Task: estimate the r²SCAN+rVV10 result for Ni adatom on free-standing single-layer hexagonal BN with a four-atom vacancy (one N plus its three nearest neighbours) whose 6 rim atoms are singly H-terminated (at the transition state for passing through).
Answer: shortest Ni–B interatomic distance 2.30 Å and deformation energy of the sheet 0.81 eV